DFT results

1. V-Ru compound V3Ru (Cmcm): DFT-PBEsol ΔH_f -0.3 eV per atom
2. francium tin bromide (FrSnBr3) (Pm-3m), Al substituting for Sn (Al(Sn)), 25% Al doping: TASK (remark: doubtful) cell spin magnetic moment 0.478 Bohr magnetons, largest local spin magnetic moment μ_spin 0.122 Bohr magnetons